First-principles data

DFT (PBEsol) gives the ilmenite LN(0001) surface (slab thickness = 4.7 Å) a valence band maximum below the vacuum level of 6.6 eV.